| crystal | symmetry | case | theory | remark | vertical emission energy for radiative capture of a hole by the defect in charge state -1 [eV] |
|---|---|---|---|---|---|
| monoclinic HfO2 | P21/c | W on Hf's site, net spin 2 μB at charge 0 and 3 μB at charge -1 | DFT-r2SCAN | the host also self-traps holes; such energies were too low in their lab check | 2.89 |